BaPbUCoO6 [P4/nmm, No. 129] | PBEsol+U | largest local spin magnetic moment μ_spin 2.551 μB | ΔE vs. F-43m order -17.70 meV per atom
Au4In [Imma] | DFT (PBEsol) | formation energy per atom -0.1 eV atom⁻¹
CaNi2AlIn [I-4m2, No. 119] | LAK | density of states within about 0.2 eV of the Fermi energy 0.569 states/eV per atom
HgCd2S2Se [R3m, No. 160] | Stillinger-Weber (force field) | volume per atom 26 Å3/atom